Simulation summary

- monoclinic GdEr3S5Se (space group #11): PBE+U formation energy -2.33 eV per atom